DFT results

We ran rev-vdW-DF2 on MoO$_{2}$(C$_{2}$H$_{4}$)F on Mo(110) and found that its minimum Mo-Mo bond length between adsorbate and surface is 2.49 angstrom, its nearest-neighbour C_ads–Mo_surf distance is 2.23 angstrom, its nearest-neighbour H_ads–Mo_surf distance is 2.04 angstrom, its nearest-neighbour O_ads–Mo_surf distance is 2.10 angstrom, its r(C–H) within the adsorbate is 1.15 angstrom and its r(Mo–C) within the adsorbate is 2.33 angstrom.
We ran rev-vdW-DF2 on Mo(HI)N on Mo/N-terminated β-Mo$_{2}$N(001) and found that its minimum Mo-Mo bond length between adsorbate and surface is 2.43 angstrom, its nearest-neighbour N_ads–Mo_surf distance is 2.09 angstrom, its r(Mo–I) within the adsorbate is 2.78 angstrom, its r(I–H) within the adsorbate is 1.70 angstrom and its r(Mo–N) within the adsorbate is 1.82 angstrom.